First-principles data

| Compound | Symmetry | System | Method | Remark | Result |
|---|---|---|---|---|---|
| a shorted capacitor of polar (Pca21) HfO2 (001) between Pt(111) electrodes | - | 8 cation planes thick, fcc Pt strained to fit the film, abrupt single-domain model, polarization counted from cubic fluorite | TASK on r²SCAN+rVV10 geometries | the same calculation in r2SCAN+rVV10 missed its lab check; the electrode is strained by up to 6.2%; an electrode reconstructed; includes any change in the interface's bonding | n-type Schottky barrier for P away from the electrode relative to P toward it -0.27 eV |
| gaseous (bis(trimethylsilyl)amido)diethylindium (InEt2(hmds)) | - | Si atom (bonded to N and 3 C; one of 2 alike), isolated molecule | PBEsol ΔSCF on r²SCAN+rVV10 geometries | its lab check passed, but lacked some of these elements | Si 2p3/2 core ionization energy (vacuum-level reference, calibrated using one measured peak) 105.45 eV; Si 2p3/2 core-level shift with respect to Si bound to 4 H atoms in gaseous SiH₄ -1.65 eV |
| β-Si3N4 | P63/m | interstitial B, charge +1, no free-carrier scattering, 1e20 defects/cm³ | HSE06 (partly with r²SCAN force constants) + T-matrix and Boltzmann transport | the same calculation in r2SCAN missed its lab check on dopants that give free carriers; the defect's scattering is probably a little low; this method makes the pure crystal's conductivity far too high | average defect scattering rate of 2 THz phonons from the force-constant difference alone 0.74 ns⁻¹; average defect scattering rate of 3 THz phonons from the force-constant difference alone 13 ns⁻¹; average defect scattering rate of 4 THz phonons from the force-constant difference alone 13 ns⁻¹; average defect scattering rate of 6 THz phonons from the force-constant difference alone 120 ns⁻¹; average defect scattering rate of 8 THz phonons from the force-constant difference alone 110 ns⁻¹; average defect scattering rate of 12 THz phonons from the force-constant difference alone 130 ns⁻¹ |
| Sn dopant on the Al sublattice at the (10-10)-plane 180° domain wall in wurtzite AlN | - | the zigzag inversion boundary IDB*, charge +1, one defect per 93 Å² of wall, wall moving held flat | r²SCAN on r²SCAN+rVV10 geometries | not checked against measurements | clean-wall barrier for an equal wall area 3.110 eV |
| gallium mononitride | - | Si replacing Ga complexed with Fe replacing Ga (SiGa–FeGa), charge +1, C1 symmetry, local vibrational mode: the 7th highest of 7, in a phonon gap | r2SCAN meta-GGA | its lab check passed, but had no case like this | wave number within the harmonic approximation 393 1/cm; harmonic frequency with the defect's ²⁸Si replaced by ³⁰Si 387 1/cm |
| zinc-blende SiGe | - | Cu replacing Si (CuSi), an ordered alloy, charge 0, spin 1/2, about Cs symmetry, nucleus: Si with 4 Ge at 2.39 to 2.41 Å, 6.04 Å from the atom with the most spin, mean of 2 alike | HSE06 hybrid DFT | not the lowest state that a search found; not HSE06's ground state; probably depends on the cell's size; a mean over unlike nuclei or directions; sensitive to the k-mesh; rough, as it's sensitive to the k-mesh; the isotropic part lacks core polarization | Fermi-contact hyperfine coupling a for silicon-29 -9.18 MHz; anisotropic part b of the silicon-29 hyperfine interaction (where A∥ = a + 2b) -3.15 MHz |
| S-adsorbed Al(111) (θ = 10.9 S/nm², initially adsorbate-free surface) | - | reaction 1/2 S2(g) → S(surface), 0.83 nm² cell | r²SCAN+rVV10 | this method missed its lab check; a rebuilt layer, which a real surface needn't reach | cumulative average reaction energy up to this coverage, starting from zero -2.58 eV; ΔEr averaged over the coverage interval starting at 7.3 nm⁻² and ending at this coverage -2.59 eV |
| amorphous In-Zn oxide (In:Zn = 5:1) | - | O atom (bonded to 3 In and 1 Zn; 3.64 Å from the defect) at an O vacancy (charge +2; the missing O was bonded to 4 In; nearest metals In at 2.1 Å, In at 2.2 Å, In at 2.3 Å, In at 2.3 Å and In at 3.4 Å) | LAK on r²SCAN geometries | such values missed their lab check; a learned potential made the glass; includes a lasting rearrangement of the glass | C_Q (e²qQ/h) of ¹⁷O -2.24 MHz |
| gaseous C(OH)2 | - | name: dihydroxocarbon | binary-encounter-Bethe (BEB) theory on Hartree-Fock orbitals with an ωB97M-V threshold | not checked against measurements | Maxwellian EII rate coefficient at kT_e = 2 eV 1.1e-16 m³/s; Maxwellian EII rate coefficient at kT_e = 3 eV 8.1e-16 m³/s; Maxwellian EII rate coefficient at kT_e = 5 eV 5.3e-15 m³/s; Maxwellian EII rate coefficient at kT_e = 10 eV 2.9e-14 m³/s |
| HCHO* → HCO* + H* on Rh(111) | - | - | harmonic transition-state theory on r²SCAN+rVV10//rev-vdW-DF2 | the same calculation in rev-vdW-DF2 missed its lab check on barriers; the slab's lower magnetic state isn't used | log10 of the rate constant of the forward reaction in s⁻¹ at 200 °C 13.0; log10 of the rate constant of the forward reaction in s⁻¹ at 300 °C 13.1; log10 of the rate constant of the forward reaction in s⁻¹ at 400 °C 13.1; log10 of the reverse rate constant in s⁻¹ at 300 °C, per site at unit coverages 6.7; common logarithm of the reaction probability per molecule striking the surface from the gas at 300 °C 0.0 |
| clean W(110) vs. a-Si₃N₄, σ(NH₂) = 4.3 nm⁻², σ(NH) = 4.3 nm⁻² | - | initial uptake of HfCl4 after the inhibitor acetylacetone (enol) (100 Pa; a layer with a one-molecule gap in each cell wherever it stays), precursor at 10 Pa | transition-state theory on r²SCAN+rVV10 (no better than guessing on published processes) | this method missed its lab check on sticking probabilities; first steps on ideal surfaces, not a film's selectivity; one patch of a glass that a learned potential made; the slab has a lower form; this approach missed its lab check on selectivity; uptake on Si3N4 may be too high; uptake on W(110) may be too high | log10 of the uptake selectivity for W(110) over Si₃N₄ (ratio of rates) at 150 °C 0.0; log10 of the uptake selectivity for W(110) over Si₃N₄ (ratio of rates) at 250 °C 0.0; log10 of the uptake selectivity for W(110) over Si₃N₄ (ratio of rates) at 350 °C 0.0 |
| pristine NiAl(110) | - | surface Al atom (bonded to 6 Ni and 3 Al, and to F of the adsorbate; 0.1 Å above the adsorbate-free surface's top heavy atom) beside reacted ClF3 (split into Cl (on Al and Ni) and 3 × F (on Al)), coverage 1.08 per nm² | r²SCAN ΔSCF on r²SCAN+rVV10 geometries | its lab check passed, but had no case like this; other products may be lower | Al 2p3/2 binding energy shift relative to the substrate peak 0.47 eV; initial-state Al 2p3/2 chemical shift referenced to the substrate signal 0.55 eV; relaxation contribution to the Al 2p3/2 chemical shift with respect to the substrate peak -0.08 eV |
| hydroxylated (-111) face of monoclinic-phase HfO₂ with singly coordinated OH at 2.3 nm⁻² and bridging OH at 2.3 nm⁻² | - | band of the bend of OH bonded to two Hf (the 3rd highest in wavenumber of 4 such; one mode per cell) at the reacting site after the step O-H* + Hf(OMe)4 → O-Hf(OMe)3* + MeOH, 1.3 nm² cell | GGA-PBEsol | such values missed their lab check in r2SCAN+rVV10; the product may have lower forms | wave number (harmonic) 943 1/cm |
| gas-phase DEA channel Rh(O₂CH) + e⁻ → Rh⁻ + O₂CH | - | - | CCSD(T)//ωB97X-D3(BJ) | not checked against measurements; an atom's spin-orbit lowering may be too small | minimum energy thermochemically required for the reaction at 0 K 2.69 eV |
| barium-doped ZrO₂ in the polar Pca2_1 phase, Ba on 3.12% of cation sites with compensating V_O on 1.56% of O sites | - | clamped to the polar phase's (111) plane at 0% biaxial strain, in its own lowest orientation, one quasi-random Zr31BaO63 cell | DFT-LDA | not checked against measurements | energy relative to the polar orthorhombic Pca2_1 film 0.0 meV per formula unit |
| wurtzite-structure AlN containing 16.7 at.% calcium and 16.7 at.% zirconium relative to total cations | - | stress-free, one quasi-random Al32Ca8Zr8N48 cell | GGA-PBEsol | - | longitudinal bulk acoustic wave velocity along the c axis, open circuit 7.92 km/s |
| [SeO(OH)₂] = [SeO₂(OH)]⁻ + H⁺ in aqueous solution | - | - | r²SCAN-D4/SMD//B3LYP-D4 with no outer waters and a literature proton hydration energy | the same calculation in ωB97M-V/SMD missed its lab check; the method's mean absolute error on like measurements is 4.0 log units | dissociation constant (pKa, 25 °C) 4.7 |
| La/Cl co-substituted anatase TiO₂ with 2 La on the Ti sublattice and 2 Cl on the O sublattice per 8 f.u. | - | lowest arrangement found, stress-free, space group P-1, the ideal anatase cell's axes a ≤ b | PBEsol on r²SCAN+rVV10 geometries | this method missed its lab check; the anatase cell is probably only metastable; the anatase cell is partly reconstructed | optical relative permittivity parallel to a 5.23; ε∞ (E ∥ b) 4.98; clamped-ion dielectric constant in the c direction 5.11 |
| fluorinated (0001)-oriented alpha-phase Al₂O₃, fluorine areal density 10.2×10¹⁴ cm⁻² | - | reaction Al(NMe2)* + F* + HNMe2(g) → Al(NMe2)2* + HF(g) at a top Al atom (originally bonded to 3 F and 3 O), in a rebuilt form of the surface, 1.37 nm² cell | ωB97M-V//r²SCAN+rVV10 | not checked against measurements; the starting site has a lower form; the surface has many rebuilt forms, and lower ones may exist | energy of reaction for ligand uptake 0.44 eV |
| amorphous indium gallium zinc oxide with an atomic ratio of In:Ga:Zn = 4:2:3 | - | In atom (bonded to 5 O; 2.46 Å from the defect) at interstitial H (charge -1; as H on metal; nearest metals In at 1.8 Å, In at 2.2 Å, Zn at 2.4 Å, In at 2.5 Å and In at 3.1 Å) | HSE06 on r²SCAN geometries | such values missed their lab check, which had only other elements; a learned potential made the glass; usually not the lowest form at this charge | ¹¹⁵In quadrupolar coupling constant C_Q 264 MHz |
| CF3COOH adsorbed on bare RuO2(110) | - | coverage 0.85 per nm², reacted: split into C2O2F3 (on Ru) and H (on O), 1 O-H bond opened | rev-vdW-DF2 | the same calculation in r2SCAN+rVV10 missed its lab check; other products may be lower | reactive chemisorption energy, gas-phase reference (negative = exothermic) -2.71 eV |
| H₃O⁺-assisted Si–O bond scission by HF in the hafnium silicate cluster Si(OH)₃-OHf(OH)₃ in water | - | 3 further explicit waters, etchant at 1 mol/L, its parts already together, associative path | ωB97M-V/C-PCM//B3LYP-D4 | this method missed its lab check; includes the metal's uptake of water; the metal may hold too few waters; forms with a further bridge, which can be much lower, were left out | complexation free energy at 25 °C (reactant complex minus separated reactants) -104.8 kJ mol⁻¹; relative Gibbs energy of intermediate 1 (adduct, 25 °C, separated reactants = 0) -82.4 kJ mol⁻¹; G(TS2, 2 H transfers) − G(separated reactants) at 25 °C -51.3 kJ mol⁻¹; relative free energy at 25 °C of the adduct formed as the second intermediate, with the sum of the isolated reactants set to zero -98.8 kJ mol⁻¹; free energy of the third transition state (Si-O bond breaking) with respect to the isolated reactants at 25 °C -70.2 kJ mol⁻¹; Gibbs free energy change from the separated reactants to the product complex at 25 °C -99.8 kJ mol⁻¹ |
| cleavage of chlorine from surface-bound SiBrCl₂, with SiBrCl and Cl both staying adsorbed, on Mo₃Si(110) terminated by silicon | - | - | optB88-vdW//rev-vdW-DF2 | the same calculation in rev-vdW-DF2 missed its lab check | Ea from the adsorbed reactant 0.35 eV |
| indium monophosphide | - | Si replacing P (SiP), in its lowest form at each charge | HSE06 hybrid DFT | - | V_rel (q = -1, EF = VBM) 4.7 Å3; relaxation volume at charge -1, Fermi level at the bottom of the conduction band -9.4 Å3; sensitivity of the defect formation energy to biaxial tensile strain in the (001) plane, charge state -1, electron chemical potential at the VBM -19 meV/%; dE_f/dε (uniaxial stress ∥ [110], tensile ε > 0, q = -1, EF = E_VBM) -9 meV/% |